Calculated properties

## antiparallel bilayer of SnSe2 with its upper layer shifted 1/6 of the cell's long diagonal from AbC CbA stacking, under a vertical pressure of 2 GPa, sites lettered from the bottom, anions in capitals, AbC AcB is at 1/3
r2SCAN+rVV10 results
remark: not checked against measurements
ΔE (ΔH) relative to AbC AcB stacking: 126.75 meV per unit cell
vdW gap d_vdW (atomic plane to atomic plane): 3.228 Å
electrostatic potential difference (vacuum above minus vacuum below): 15.7 mV

## anti-aligned SnS2 bilayer with a lateral offset midway between those of AbC AcB and AbC BaC stacking, compressed along the stacking direction at 2 GPa, stacking written bottom first, anions in caps
DFT (LDA) results
remark: not checked against measurements
ΔE (ΔH) relative to AbC AcB stacking: 43.97 meV per unit cell
vdW gap d_vdW (atomic plane to atomic plane): 2.681 Å